## monoclinic Mg$_{2}$MnB$_{6}$ in #12, (0 0 1) surface, thickness t = 6.1 Å
DFT-PBEsol results
density of states within about 0.2 eV of the Fermi level: 0.392 states/eV per atom
spin polarisation near the Fermi level: 36.94 %
largest spin moment on one atom: 2.272 μB

## orthorhombic lanthanum tantalate, nitrogen-on-oxygen substitution ($\mathrm{N_{O}}$) (site 2 of 4), site fraction 1/16
DFT-PBE results
net spin moment of the cell: 1 μB
largest spin moment on one atom: 0.799 μB